crystal & symmetry & functional & electric field gradient V$_{zz}$ at Ca [×10²¹ V/m²] & Ca quadrupolar asymmetry parameter η$_Q$ & abs(C$_Q$) for Ca [MHz] & highest nuclear quadrupole resonance frequency of calcium [MHz] & electric field gradient V$_{zz}$ at Bi [×10²¹ V/m²] & Bi quadrupolar asymmetry parameter η$_Q$ \\
\hline
CaLa3Bi2 & P-4m2 & r2SCAN+rVV10 & -2.22 & 0.00 & 2.19 & 0.470 & -5.58 & 0.76 \\